Calculated properties

r2SCAN gives Fe2VTe4 (C2/m) a N(EF) of 0.46 per eV per atom.

r2SCAN predicts that Sr3Pd20P6 (Fm-3m) has a mean Bader charge on strontium atoms of 1.37 e, a mean Bader charge on palladium atoms of -0.18 e and a mean Bader charge on phosphorus atoms of -0.10 e.

r2SCAN gives HfZrAsP (P63mc) an ε2^inter(0.5 eV) of 50, an ε2^inter(0.75 eV) of 40, an ε2^inter(1 eV) of 34, an ε2^inter(1.25 eV) of 28, an ε2^inter(1.5 eV) of 23 and an ε2^inter(2 eV) of 17.

r2SCAN+U gives NaV3O6 (P-1) an effective electron mass at 11° to the a direction of 9.3 m_0, an electron m* at 12° relative to the c axis of 16 m_0 and an effective electron mass at 4° to the b* axis of 43 m_0.

r2SCAN+rVV10 predicts that FrPbBi (Imm2) has a splitting of the top two valence bands of 0.42 eV.

When FeVO4 (P-1) is measured, the optical gap is 2.1 eV. HSE06 predicts that FeVO4 (Imma) has a theoretical bandgap of 2.71 eV.

r2SCAN+rVV10 shifted to the HSE06 gap gives NaInAl2Br8 (P-3m1) an ordinary refractive index at 589 nm of 1.78 and a refractive index along the c axis at 589 nm of 1.81.

r2SCAN gives SrMgZnAl2 (Imm2) a worst-axis ρ0λ of 16.7 ×10⁻¹⁶ Ω m².

r2SCAN gives CaRhCuSi2 (I-4m2) a volume per atom of 16.3 Å^3/atom.

r2SCAN predicts that Hf4C2SeS (P-6m2) has a size of the S NMR quadrupolar coupling CQ of 4.65 MHz and a S NQR frequency ν_NQR (highest line) of 2.33 MHz.

r2SCAN predicts that MgPdCuAu (Pmmm) has an absorption cross section per unit volume of a small sphere in water from 400 to 700 nm of 21 μm²/μm³ and an absorption cross section per unit volume of a small sphere in water from 700 to 1350 nm of 3.7 μm²/μm³.

r2SCAN gives K2SiN2 (Ibam) an electric field gradient (EFG) Vzz at potassium nuclei of -3.78 ×10²¹ V/m², a K quadrupolar asymmetry parameter ηQ of 0.11, a size of the K NMR quadrupolar coupling CQ of 5.50 MHz, a K NQR frequency ν_NQR (highest line) of 2.76 MHz, an electric field gradient (EFG) Vzz at silicon nuclei of -2.03 ×10²¹ V/m² and a Si quadrupolar asymmetry parameter ηQ of 0.43.